Computed values

Calculations on BAl₄Sb₅ in I4̄ with r²SCAN yield a total (electronic + ionic) dielectric constant of 12.

With GGA-PBEsol, we obtain for TlMgInCl₆ in P312 a total (electronic + ionic) dielectric constant of 9.

With GGA-PBEsol, we obtain for Rb₂ThAu₂Te₄ in C2/m (remark: doubtful) a total (electronic + ionic) dielectric constant of 13.

Calculations on YBS₃ in C2/m with GGA-PBEsol yield a total (electronic + ionic) dielectric constant of 14.